Ar-doped Σ5 (210)[001] symmetric tilt grain boundary of bcc Mo, most stable site, solute coverage of 1 atom per 0.89 nm² by r²SCAN => solute-to-nearest-Mo distance for the Ar solute 2.61 Å, atoms-in-molecules (AIM) charge of the Ar solute atom -0.28 e, atomic volume of the Ar solute (Voronoi) 17.8 Å³